γ-platinum dibismuthide, (0001) plane strained biaxially by +2.4%, remaining dimensions unchanged | GGA-PBE | average nearest-neighbor distance 2.822 angstrom | minimum first-shell distance around Bi 2.771 angstrom | longest Bi–X distance (X = first-shell neighbor) 2.881 angstrom